Within r2SCAN, monoclinic Al2As5Ga4P [Cm, monoclinic] is found to have an atomic volume of 22.4 Å3/atom. orthorhombic Al2Se2SrTe2 [Pnc2, orthorhombic] was studied in PBEsol, where its static relative permittivity equals 11.2.